r2SCAN+rVV10 run on VCr3 (Cmcm) finished: formation energy = 0.11 eV per atom
r2SCAN+rVV10 run on Cs2AgFeCl6 (Fm-3m) (remark: not the ground state; doubtful: it includes the strain energy of another functional's geometry) finished: formation energy = -1.62 eV per atom
WC run on Mn4GaAl5 (C2/m) (remark: doubtful: it includes the strain energy of another functional's geometry) finished: formation energy = -0.16 eV per atom
optB86b-vdW run on Sc4InAl3N8 (R3m) (remark: doubtful: it includes the strain energy of another functional's geometry) finished: formation energy = -1.53 eV per atom
SevenNet-0 (machine-learned potential) run on MgSc2Hf (R-3m) finished: formation energy = 0.03 eV per atom
DFT (r2SCAN) run on MgScPd4Ga2 (R-3m) finished: formation energy = -0.80 eV per atom
DFT (r2SCAN) run on MnFe4Al3 (P4/mmm) (remark: doubtful: it relaxed to a cell whose proportions differ from the given one's by over 8%) finished: formation energy = -0.09 eV per atom
vdW-DF run on Au7Ag3 (C2/m) (remark: doubtful: it includes the strain energy of another functional's geometry) finished: formation energy = 0.02 eV per atom
DFT (r2SCAN) run on HfSc5Rh4In6 (Amm2) finished: formation energy = -0.75 eV per atom
DFT (r2SCAN) run on Rb2Hg2SnI4 (I4/mmm) finished: formation energy = -1.03 eV per atom
DFT (r2SCAN) run on MnSc2FeO6 (R-3) (remark: not the ground state) finished: formation energy = -2.75 eV per atom
PET-OMat-S (machine-learned potential) run on Cu9AlIn2 (Immm) finished: formation energy = -0.03 eV per atom
BLYP run on ZrAuIn (P63/mmc) (remark: doubtful: it includes the strain energy of another functional's geometry) finished: formation energy = -0.31 eV per atom
r2SCAN+SOC run on Mg2RuSn (P63/mmc) (remark: doubtful: it includes the strain energy of another functional's geometry) finished: formation energy = -0.18 eV per atom
SevenNet-l3i5 (machine-learned potential) run on Pd8AuZn2 (C2/m) finished: formation energy = -0.26 eV per atom
DFT (r2SCAN) run on Sr4Mg4GaSiSn2 (Pm) finished: formation energy = -0.54 eV per atom
SOGGA run on manganese monoboride (Cmcm) (remark: doubtful: it includes the strain energy of another functional's geometry) finished: formation energy = -0.58 eV per atom; vs observed: MnB (Pnma): formation enthalpy = -75.3 kJ/mol (298 K)
MACE-MPA-0 (machine-learned potential) run on PtTa2S4Se2 (C2/m), nanosheet, 1 layer (remark: doubtful: it includes the strain energy of another functional's geometry) finished: formation energy = -0.80 eV per atom
DFT (PBEsol) run on HfTa4CN3 (Cm) finished: formation energy = -1.08 eV per atom
r2SCAN+SOC run on HgInPSe (R3m) (remark: doubtful: it includes the strain energy of another functional's geometry) finished: formation energy = -0.35 eV per atom
PET-OMat-S (machine-learned potential) run on InAl4AsP4 (Imm2) finished: formation energy = -0.52 eV per atom
DFT (LDA) run on In2S (P31m) (remark: doubtful: it includes the strain energy of another functional's geometry) finished: formation energy = -0.36 eV per atom
MACE-MPA-0 (machine-learned potential) run on Ca6Cu2N4SO (I4/mmm) finished: formation energy = -1.09 eV per atom
rSCAN run on BiSbGa2O6 (Cm) (remark: doubtful: it includes the strain energy of another functional's geometry) finished: formation energy = -1.66 eV per atom
DFT (r2SCAN) run on WSi3O8 (Immm) finished: formation energy = -2.49 eV per atom
DFT (LDA) run on MgCd3Se2Te2 (Cm) (remark: doubtful: it includes the strain energy of another functional's geometry) finished: formation energy = -0.58 eV per atom
r2SCAN+D3(BJ) run on MgAsSe3 (R-3) finished: formation energy = -0.62 eV per atom
rev-vdW-DF2 run on barium disulfide (C2/c) (remark: doubtful: it includes the strain energy of another functional's geometry) finished: formation energy = -1.62 eV per atom
DFT (r2SCAN) run on Al2MoO6 (P42/mnm) finished: formation energy = -2.78 eV per atom
hybrid DFT (HSE06) run on Y3Rh2In (P4/mmm) (remark: doubtful: it includes the strain energy of another functional's geometry) finished: formation energy = -0.91 eV per atom
PET-OMat-S (machine-learned potential) run on Cs4KH5 (R-3m) finished: formation energy = -0.18 eV per atom
PET-MAD-S 1.6 (machine-learned potential) run on Al3BP4 (Cm) finished: formation energy = -0.50 eV per atom